According to optB88-vdW on rev-vdW-DF2 geometries, an ordered monolayer of the carboxylic acid C13H26O2 (R-COOH → RCOO* + ½ H2, R = dodecyl) on clean Pt(111) single-crystal surface (packing density 5 molecules/nm², 1 per supercell) (remark: not checked against measurements; noisy by about 0.05 eV) has a bare-substrate work function of 5.99 eV.